{"compound": "otherwise hydrogen-covered silicon (110) face", "system": "band of the Si-H stretch of SiH2 bonded to Ge and Si (2 modes per cell) at the reacting site after the step Si2H6(g) → Si2H5* + H* (at two bonded surface atoms (bare Ge and bare Ge)), 1.3 nm² cell", "method": "r2SCAN+rVV10", "remark": "not checked against measurements; this method's intensities are noisy on Si and Ge, and weak ones by twofold or more; the product may have lower forms", "infrared intensity (per cell, field normal to the surface) [km/mol]": 9.9}
{"compound": "a-SiO2 with 4.1 surface OH sites per nm²", "system": "band of the antisymmetric Si-O stretch of O bonded to two Si (the lower in wavenumber of 2 such; one mode per cell) at the reacting site after the step O-H* + O-SiCl3* → (O)2SiCl2* + HCl (earlier: SiCl4 binds at O-H and loses Cl as HCl), 1.5 nm² cell", "method": "GGA-PBEsol", "remark": "not checked against measurements; one small patch, and a learned potential made the glass; the product may have lower forms; rough, from few k-points", "infrared intensity (per cell, summed over both in-plane directions) [km/mol]": 190}
{"compound": "β-phase Si3N4 (0001) surface with areal densities of 6.0 NH2/nm² and 6.0 NH/nm²", "system": "band of the rock of NH2 bonded to Si (the highest in wavenumber of 3 such; one mode per cell) at the reacting site after the step N-H* + Hf(NMe2)4 → N-Hf(NMe2)3* + HNMe2, 1.5 nm² cell", "method": "r2SCAN+rVV10", "remark": "not checked against measurements; the product may have lower forms", "infrared intensity (per cell, field normal to the surface) [km/mol]": 6.4}
{"compound": "hydroxylated α-Al2O3(0001) surface with 15.3 bridging OH groups per nm²", "system": "band of the bend of OH bonded to two Al (2 modes per cell) at the reacting site after the step O-H* + SiH2Cl2 → O-SiH2Cl* + HCl, 1.4 nm² cell", "method": "rev-vdW-DF2", "remark": "not checked against measurements; the product may have lower forms; less sure, as it couples to atoms that were held", "infrared intensity (per cell, field normal to the surface) [km/mol]": 20}
{"compound": "hydroxylated monoclinic HfO2(-111), with 2.3 terminal OH and 2.3 bridging OH per nm²", "system": "band of the O-H stretch of hydrogen-bonded OH bonded to two Hf (2 modes per cell) at the reacting site before the step O-H* + WF6 → O-WF5* + HF, 1.3 nm² cell", "method": "rev-vdW-DF2", "remark": "not checked against measurements", "infrared intensity (per cell, field normal to the surface) [km/mol]": 74}